{"formula": "CdBr2Cl3", "sg": "#2", "case": "no spin", "xc": "r2SCAN+rVV10", "density [g/cm³]": 3.72, "cohesive energy [eV/atom]": 2.09}
{"formula": "Sb4Se3", "sg": "#166", "xc": "optB86b-vdW", "density [g/cm³]": 6.08, "energy above competing phases [meV/atom]": 3, "states at Fermi level [per eV per atom]": 0.03}
{"formula": "Hf2Ti3Co8In3", "sg": "#221", "xc": "r²SCAN", "density [g/cm³]": 9.46, "energy above competing phases [meV/atom]": 37, "cohesive energy [eV/atom]": 4.78, "states at Fermi level [per eV per atom]": 0.30}
{"formula": "(CO2)3(Cl2)", "sg": "#167", "xc": "r²SCAN", "density [g/cm³]": 1.54, "energy above competing phases [meV/atom]": 35, "cohesive energy [eV/atom]": 4.96}
{"formula": "Pb2ScRuO6", "sg": "#12", "xc": "r²SCAN", "density [g/cm³]": 8.47, "energy above competing phases [meV/atom]": 21, "cohesive energy [eV/atom]": 5.17}
{"formula": "CaBi2ZrS6", "sg": "C2/c", "xc": "r²SCAN", "density [g/cm³]": 4.60, "energy above competing phases [meV/atom]": 24, "cohesive energy [eV/atom]": 4.23}
{"formula": "TiMo6S8", "sg": "#148", "xc": "r²SCAN", "density [g/cm³]": 5.53, "energy above competing phases [meV/atom]": 56, "cohesive energy [eV/atom]": 4.99, "states at Fermi level [per eV per atom]": 0.27}
{"formula": "YRuO6Cl", "sg": "#7", "xc": "r2SCAN+rVV10", "density [g/cm³]": 3.94, "cohesive energy [eV/atom]": 4.77}
{"formula": "MgBeO2", "sg": "#33", "xc": "r²SCAN", "density [g/cm³]": 3.00, "energy above competing phases [meV/atom]": 103, "cohesive energy [eV/atom]": 5.67}
{"formula": "La2PdGe2", "sg": "#109", "xc": "r²SCAN", "density [g/cm³]": 7.10, "energy above competing phases [meV/atom]": 43, "cohesive energy [eV/atom]": 4.90, "states at Fermi level [per eV per atom]": 0.48}
{"formula": "In2N", "sg": "#115", "xc": "r²SCAN", "density [g/cm³]": 7.00, "energy above competing phases [meV/atom]": 83, "cohesive energy [eV/atom]": 3.18, "states at Fermi level [per eV per atom]": 0.21}
{"formula": "Sr8CaAu6O12", "sg": "#12", "xc": "r²SCAN", "density [g/cm³]": 7.13, "cohesive energy [eV/atom]": 4.70}
{"formula": "Rh3Si5", "sg": "#12", "case": "no spin", "xc": "r²SCAN", "density [g/cm³]": 6.16, "cohesive energy [eV/atom]": 5.52, "states at Fermi level [per eV per atom]": 0.167}
{"formula": "MgZn2Be2Te5", "sg": "#1", "xc": "r2SCAN+rVV10", "density [g/cm³]": 5.06, "energy above competing phases [meV/atom]": 25, "cohesive energy [eV/atom]": 3.13}
{"formula": "NiZrSe5", "sg": "Cmcm", "xc": "r2SCAN+rVV10", "density [g/cm³]": 5.81, "energy above competing phases [meV/atom]": 149, "cohesive energy [eV/atom]": 4.20, "states at Fermi level [per eV per atom]": 0.31}
{"formula": "Mg2FeScMo2O8", "sg": "#51", "xc": "r2SCAN+U", "density [g/cm³]": 4.80, "energy above competing phases [meV/atom]": 17}
{"formula": "Ca4VO5", "sg": "#166", "xc": "r²SCAN", "density [g/cm³]": 3.78, "energy above competing phases [meV/atom]": 27, "cohesive energy [eV/atom]": 5.73}
{"formula": "Ru3O4", "sg": "#20", "xc": "r²SCAN", "density [g/cm³]": 7.98, "energy above competing phases [meV/atom]": 88, "cohesive energy [eV/atom]": 5.26, "states at Fermi level [per eV per atom]": 0.48}
{"formula": "potassium monoferrite (KFeO2)", "sg": "#15", "xc": "r2SCAN+U", "density [g/cm³]": 2.98}
{"formula": "Sr3RuO5", "sg": "#54", "xc": "r²SCAN", "density [g/cm³]": 5.60, "energy above competing phases [meV/atom]": 12, "cohesive energy [eV/atom]": 5.36, "states at Fermi level [per eV per atom]": 0.14}
{"formula": "Bi2GeSb2Te4", "sg": "#164", "xc": "r2SCAN+D4", "density [g/cm³]": 7.11, "energy above competing phases [meV/atom]": 37, "states at Fermi level [per eV per atom]": 0.02}
{"formula": "ordered Mg0.25Cd0.75S", "sg": "#121", "xc": "r²SCAN", "density [g/cm³]": 4.12, "energy above competing phases [meV/atom]": 10, "cohesive energy [eV/atom]": 3.11}
{"formula": "Mo4B", "sg": "#115", "xc": "r²SCAN", "density [g/cm³]": 9.71, "energy above competing phases [meV/atom]": 4, "cohesive energy [eV/atom]": 5.95, "states at Fermi level [per eV per atom]": 0.47}
{"formula": "YScHfSe5", "sg": "P2/c", "xc": "r2SCAN+rVV10", "density [g/cm³]": 5.56, "energy above competing phases [meV/atom]": 12, "cohesive energy [eV/atom]": 5.46}
{"formula": "CaCSbF", "sg": "#71", "xc": "r²SCAN", "density [g/cm³]": 4.08, "energy above competing phases [meV/atom]": 537, "cohesive energy [eV/atom]": 4.61}
{"formula": "Cu8Si25", "sg": "R-3m", "case": "no spin", "xc": "r²SCAN", "density [g/cm³]": 3.45, "cohesive energy [eV/atom]": 4.41, "states at Fermi level [per eV per atom]": 0.098}
{"formula": "lanthanum yttriate (LaYO3)", "sg": "#73", "xc": "r²SCAN", "density [g/cm³]": 5.51, "energy above competing phases [meV/atom]": 31, "cohesive energy [eV/atom]": 7.06}
{"formula": "sodium aluminium hydride (NaAlH4)", "sg": "#14", "xc": "r²SCAN", "density [g/cm³]": 1.49, "cohesive energy [eV/atom]": 2.52, "lab value": "NaAlH4 (tetragonal, I41/a): density = 1.28 g/cm³"}
{"formula": "GeSeS3", "sg": "#20", "xc": "r2SCAN+rVV10", "density [g/cm³]": 3.20, "energy above competing phases [meV/atom]": 70, "cohesive energy [eV/atom]": 3.37}
{"formula": "SmMn2Ge2", "sg": "#11", "xc": "r²SCAN", "density [g/cm³]": 7.08, "states at Fermi level [per eV per atom]": 0.419}
{"formula": "Nb3N", "sg": "P-6m2", "xc": "r²SCAN", "density [g/cm³]": 8.07, "cohesive energy [eV/atom]": 6.46, "states at Fermi level [per eV per atom]": 0.825}
{"formula": "Sr2Y2Se5", "sg": "#62", "xc": "r2SCAN+rVV10", "density [g/cm³]": 4.87, "energy above competing phases [meV/atom]": 25, "cohesive energy [eV/atom]": 5.18}